Compound & Symmetry & Case & Functional & Formation energy [eV] \\
\hline
tetragonal hafnium titanate (HfTiO₄) & I4₁/amd & neutral O vacancy defect (Vac_{O}), O-rich & r2SCAN & 6.23 \\